With hybrid DFT (HSE06), we obtain for a Cl atom occupying an O lattice site in monoclinic zirconia (on the 4e site with 3 Zr + 1 O neighbours at a mean 2.21 Å) (remark: this charge state isn't settled) a dNN(Cl–Zr) at q = +1 of 2.43 Å, a displacement of Cl from the lattice site in charge state +1 of 0.68 Å, a dNN(Cl–Zr) at q = -1 of 2.40 Å and a displacement of Cl from the lattice site in charge state -1 of 1.05 Å.